{"formula": "the reaction TiHI3* → TiI3* + H* on Al-terminated γ-TiAl(110)", "xc": "harmonic transition-state theory on RPBE//rev-vdW-DF2", "200 °C forward rate constant, log10(k/s⁻¹)": 10.3, "300 °C forward rate constant, log10(k/s⁻¹)": 10.8, "400 °C forward rate constant, log10(k/s⁻¹)": 11.1, "log₁₀(k_−1/s⁻¹), reverse step, per site with θ = 1 for each reacting adsorbate, T = 300 °C": 10.0}
{"formula": "surface reaction SiN(ads) → N(ads) + Si(ads) on Si-terminated t-WSi₂(112), t = tetragonal", "xc": "harmonic transition-state theory on r2SCAN+rVV10//rev-vdW-DF2", "remark": "the same calculation in rev-vdW-DF2 missed its lab check on barriers; the surface itself rearranges; the saddle has no imaginary mode on a rigid slab", "200 °C forward rate constant, log10(k/s⁻¹)": 7.1, "300 °C forward rate constant, log10(k/s⁻¹)": 8.2, "400 °C forward rate constant, log10(k/s⁻¹)": 8.9}